r²SCAN molecular dynamics gives the recoil ejection of O from the surface of clean Ru(0001) surface after addition of 7.9 O/nm² (single recoil event of 5.819 eV, outermost O knocked outward at 0° to the surface normal, 3 O-Ru bonds to the substrate, 0.76 nm² supercell at 0 K) a max. O restoring force of 4.95 eV/Å, a height gained by the oxygen atom at the force maximum of 0.71 Å, an ejection angle from the surface normal as the O clears the surface of 1 deg, a lateral kinetic energy of the O atom as it clears the surface of 0.00 eV, an instantaneous kinetic energy of the substrate atoms as the O breaks clear of 0.15 eV and a maximum atomic displacement in the slab as the O atom clears the surface of 0.18 Å.

r²SCAN predicts that a defect pair of a N vacancy and Be incorporated on the Ga sublattice (VN–BeGa) in wurtzite GaN [P6_3mc] (charge 0, C3v symmetry, local vibrational mode: the 2nd highest of 3, 2-fold degenerate, in a phonon gap) (remark: its lab check passed, but had no case like this) has a harm. freq. of 456 1/cm.